F3 Ge1 in #148 was studied in r2SCAN meta-GGA, where its C<sub>15</sub> equals -10.7 GPa. Within r2SCAN meta-GGA, Co2 Pt1 Sc6 in #71 is found to have a C<sub>44</sub> of 31.3 GPa, a C<sub>55</sub> of 36.0 GPa and a C<sub>66</sub> of 42.3 GPa. Cs2IrOCl5 in Cmcm was studied in r2SCAN+rVV10, where its C<sub>11</sub> equals 37.4 GPa, its C<sub>12</sub> equals 12.7 GPa, its C<sub>13</sub> equals 15.8 GPa, its C<sub>22</sub> equals 26.0 GPa, its C<sub>23</sub> equals 14.1 GPa and its C<sub>33</sub> equals 27.4 GPa. Within r2SCAN+rVV10, Ca1 Mg1 P2 Sr1 in #36 is found to have a C<sub>44</sub> of 33.9 GPa, a C<sub>55</sub> of 43.3 GPa and a C<sub>66</sub> of 47.3 GPa.